{"compound": "V4Cr(10-11) surface", "space_group": "R-3m, #166", "system": "13.8 Å slab", "method": "r2SCAN", "average DOS within approximately ±0.2 eV of the Fermi level [states/eV per atom]": 1.183}
{"compound": "Hf2Zr3N4", "space_group": "P-3m1", "system": "(10-10) surface, 8.3 Å film", "method": "r2SCAN+SOC", "average DOS within approximately ±0.2 eV of the Fermi level [states/eV per atom]": 0.512}
{"compound": "La5NS4(100) surface", "space_group": "R-3m, #166", "system": "13.6 Å slab", "method": "r2SCAN", "average DOS within approximately ±0.2 eV of the Fermi level [states/eV per atom]": 0.507}
{"compound": "Zr4CoNi", "space_group": "I422", "system": "(100) surface, 9.5 Å film", "method": "r2SCAN", "average DOS within approximately ±0.2 eV of the Fermi level [states/eV per atom]": 0.949}
{"compound": "PdZrWSe6", "space_group": "Cm", "method": "rev-vdW-DF2", "average DOS within approximately ±0.2 eV of the Fermi level [states/eV per atom]": 0.243}
{"compound": "NbCoSi(001) surface", "space_group": "P4/nmm, #129", "system": "18.5 Å slab", "method": "TM", "average DOS within approximately ±0.2 eV of the Fermi level [states/eV per atom]": 0.513}
{"compound": "HfZrC(11-20) surface", "space_group": "P3m1, #156", "system": "8.2 Å slab", "method": "HSE06", "average DOS within approximately ±0.2 eV of the Fermi level [states/eV per atom]": 0.588}
{"compound": "Ti2Nb2CN3(110) surface", "space_group": "P4mm, #99", "system": "10.8 Å slab", "method": "N12", "average DOS within approximately ±0.2 eV of the Fermi level [states/eV per atom]": 0.422}
{"compound": "LaRuIrB2(100) surface", "space_group": "I-4m2, #119", "system": "3.9 Å slab", "method": "r2SCAN+SOC", "average DOS within approximately ±0.2 eV of the Fermi level [states/eV per atom]": 0.613}
{"compound": "YAu2In", "system": "(11-20) film, about 9 Å thick (on the ordered crystal's own axes)", "method": "r2SCAN", "average DOS within approximately ±0.2 eV of the Fermi level [states/eV per atom]": 0.612}
{"compound": "AuSn(010) surface", "space_group": "Pnma, #62", "system": "10.7 Å slab", "method": "PBEsol", "average DOS within approximately ±0.2 eV of the Fermi level [states/eV per atom]": 0.452}
{"compound": "Pt4Ni5", "space_group": "C2/m, #12", "method": "PBEsol", "average DOS within approximately ±0.2 eV of the Fermi level [states/eV per atom]": 1.527, "DOS spin polarization near E_F [%]": -52.44, "G_H [GPa]": 91.02, "VRH Young's modulus [GPa]": 243.2, "highest spin magnetic moment among all atomic sites [μB]": 0.767, "Poisson's ratio (Hill)": 0.336}
{"compound": "RuRh3", "space_group": "P63/mmc", "method": "GAM", "average DOS within approximately ±0.2 eV of the Fermi level [states/eV per atom]": 1.567}
{"compound": "Co3Pt4Ni2(100) surface", "space_group": "C2/m, #12", "system": "7.8 Å slab", "method": "HSE06", "average DOS within approximately ±0.2 eV of the Fermi level [states/eV per atom]": 0.282, "DOS spin polarization near E_F [%]": 1.87, "highest spin magnetic moment among all atomic sites [μB]": 2.562}
{"compound": "La3Rh2In3(10-10) surface", "space_group": "P-62m, #189", "system": "19.8 Å slab", "method": "PBEsol", "average DOS within approximately ±0.2 eV of the Fermi level [states/eV per atom]": 0.678}
{"compound": "ZrOsAs", "space_group": "P-62m", "system": "(10-10) surface, 11.3 Å film", "method": "PBEsol", "average DOS within approximately ±0.2 eV of the Fermi level [states/eV per atom]": 0.572}
{"compound": "InGaTe", "space_group": "P3m1, #156", "method": "TM", "average DOS within approximately ±0.2 eV of the Fermi level [states/eV per atom]": 0.335, "Fermi-surface average of v_F [10⁵ m/s]": 7.864}
{"compound": "MgPt2Al(100) surface", "space_group": "I4/mmm, #139", "system": "6.1 Å slab", "method": "vdW-DF3-opt2", "average DOS within approximately ±0.2 eV of the Fermi level [states/eV per atom]": 0.419}
{"compound": "ZrPdAg(10-10) surface", "space_group": "P63/mmc, #194", "system": "12.3 Å slab", "method": "SCAN+rVV10", "average DOS within approximately ±0.2 eV of the Fermi level [states/eV per atom]": 0.713}
{"compound": "Ta2Nb4CN5(100) surface", "space_group": "C2/m, #12", "system": "16.9 Å slab", "method": "LDA", "average DOS within approximately ±0.2 eV of the Fermi level [states/eV per atom]": 0.340}
{"compound": "Ca5Pd4Ag(110) surface", "space_group": "P4/mmm, #123", "system": "7.4 Å slab", "method": "HSE06", "average DOS within approximately ±0.2 eV of the Fermi level [states/eV per atom]": 0.333}
{"compound": "Ti5Pd", "space_group": "P4/mmm", "system": "(110) surface, 6.1 Å film", "method": "HSE06", "average DOS within approximately ±0.2 eV of the Fermi level [states/eV per atom]": 0.837}
{"compound": "NbNi(110) surface", "space_group": "P4/mmm, #123", "system": "7.6 Å slab", "method": "PBEsol", "average DOS within approximately ±0.2 eV of the Fermi level [states/eV per atom]": 1.341}
{"compound": "CoAgCu4(110) surface", "space_group": "P4mm, #99", "system": "3.7 Å slab", "method": "r2SCAN+rVV10", "average DOS within approximately ±0.2 eV of the Fermi level [states/eV per atom]": 0.417, "highest spin magnetic moment among all atomic sites [μB]": 2.070}
{"compound": "Cs2TcBr4I2", "space_group": "I4/mmm", "system": "(100) surface, 7.8 Å film", "method": "r2SCAN+SOC", "average DOS within approximately ±0.2 eV of the Fermi level [states/eV per atom]": 1.352}
{"compound": "Ag9Cu(101) surface", "space_group": "P4/m, #83", "system": "13.5 Å slab", "method": "HSE12", "remark": "doubtful: the k-mesh, or the interpolation on it, may be too coarse", "average DOS within approximately ±0.2 eV of the Fermi level [states/eV per atom]": 0.240}
{"compound": "Y4RuCu3(110) surface", "space_group": "P4/mmm, #123", "system": "4.8 Å slab", "method": "r2SCAN+SOC", "average DOS within approximately ±0.2 eV of the Fermi level [states/eV per atom]": 0.809}
{"compound": "MgSc4PtCu2(10-10) surface", "space_group": "R-3m, #166", "system": "4.0 Å slab", "method": "r2SCAN+D3(BJ)-ATM", "average DOS within approximately ±0.2 eV of the Fermi level [states/eV per atom]": 1.150}
{"compound": "Sc5SiS4", "space_group": "I4/m", "system": "(110) surface, 5.8 Å film", "method": "HSE12s", "average DOS within approximately ±0.2 eV of the Fermi level [states/eV per atom]": 0.354}
{"compound": "SrMg2Zn2In2(11-20) surface", "space_group": "R-3m, #166", "system": "11.5 Å slab", "method": "r2SCAN", "remark": "doubtful", "average DOS within approximately ±0.2 eV of the Fermi level [states/eV per atom]": 0.424}
{"compound": "Sc2HfGa(110) surface", "space_group": "P4/mmm, #123", "system": "4.5 Å slab", "method": "HSE06", "average DOS within approximately ±0.2 eV of the Fermi level [states/eV per atom]": 0.642}
{"compound": "BaAu4As2(100) surface", "space_group": "C2/m, #12", "system": "12.0 Å slab", "method": "HSE06", "average DOS within approximately ±0.2 eV of the Fermi level [states/eV per atom]": 0.096}